A tin-on-aluminum substitution in rhombohedral lanthanum aluminum oxide (R-3c) (lowest-energy configuration for each charge state) was studied in hybrid DFT (HSE06) (remark: rough, as the host's stress is far from linear; not checked against measurements), where its linear pressure coefficient of ε(+1/-1) − E_VBM equals 33 meV/GPa and its pressure coefficient of the depth of the (+1/-1) charge transition level below the conduction band edge equals -42 meV/GPa.